First-principles data

According to HISS, Ir6Zn3ZrAl2 (space group Immm) has a theoretical band gap of 0.00 eV.